DFT results

trigonal MnPtS2 [P-3m1, trigonal]
functional: SCAN
remark: not the ground state
net moment: 0.00 μB per atom

Ge2VSbTe5 [P3m1]
functional: PBE+D2
net moment: 0.23 μB per atom

L10 NiFe [P4/mmm, tetragonal], uniaxial strain ε = +0.75% along [001]
functional: LAK
net moment: 1.80 μB per atom
experimental value: unstrained Fe0.5Ni0.5 (alloy, Fm-3m): saturation moment per atom 1.56 μB (single crystal, 300 K, disordered, volume magnetization)

monoclinic TiNbI8 [C2, monoclinic]
functional: r²SCAN
net moment: 0.10 μB per atom

cubic MnPb [P213, cubic]
functional: GGA-PBEsol
net moment: 1.55 μB per atom

magnetite (Fe3O4), uniaxial strain ε = -2% along [001]
functional: DFT-LDA
net moment: 0.57 μB per atom
experimental value: unstrained Fe3O4 (inverse spinel, Fd-3m): saturation moment per atom 0.57 μB

tetragonal Mn2Rh3Ni3 [P-4m2, tetragonal]
functional: GGA-PBEsol
net moment: 0.80 μB per atom

trigonal Co2Ag2AlAs [P3m1, trigonal]
functional: GGA-PBE
remark: doubtful
net moment: 0.06 μB per atom

tetragonal Ni8CP [P4/mmm, tetragonal]
functional: GGA-PBEsol
net moment: 0.18 μB per atom

orthorhombic HfNb2VO8 [Cmmm, orthorhombic]
functional: GGA-PBEsol
net moment: 0.23 μB per atom

rhombohedral Bi2RuFeO6 [R3, rhombohedral]
functional: GGA-PBE
net moment: 0.48 μB per atom

cubic W2CoSi [F-43m, cubic]
functional: r²SCAN
net moment: 0.24 μB per atom

trigonal GdMn2Sb2 [P-3m1, trigonal], under 6 GPa
functional: r²SCAN
net moment: 3.05 μB per atom

tetragonal MnGe4Se2Te3 [I4mm, tetragonal], uniaxial strain ε = -1% along [001]
functional: GGA-PBE
remark: doubtful
net moment: 0.49 μB per atom

tetragonal Sr2RuTaO6 [P4/mmm, tetragonal]
functional: GGA-PBE
net moment: 0.08 μB per atom

rhombohedral Cs2Mn3ZrF12 [R-3m, rhombohedral]
functional: r²SCAN
net moment: 0.28 μB per atom

orthorhombic Ag3CuCo2Sn2 [Amm2, orthorhombic], uniaxial strain ε = -1.5% along [100]
functional: GGA-PBEsol
net moment: 0.29 μB per atom

Bi2FeAlO6 [P4/mmm], at 6 GPa
functional: HSE
net moment: 0.10 μB per atom

FeSi-type MnSi, uniaxial strain ε = +1% along [110]
functional: GGA-PBEsol
net moment: 0.49 μB per atom
experimental value: unstrained MnSi (B20, P213): saturation moment per atom 0.2 μB (spontaneous moment per Mn; helimagnetic in zero field)

trigonal CoPt3Cu2 [P3m1, trigonal]
functional: revPBE
net moment: 0.38 μB per atom

orthorhombic W2IrCo2B5 [Imm2, orthorhombic]
functional: GGA-PBE
net moment: 0.10 μB per atom

CoAl [R-3m]
functional: LAK
net moment: 0.75 μB per atom

tetragonal SrMnCoAs2 [I-4m2, tetragonal]
functional: GGA-PBEsol
net moment: 0.22 μB per atom

orthorhombic CsTiOSe [Pmm2, orthorhombic]
functional: DFT-LDA
net moment: 0.20 μB per atom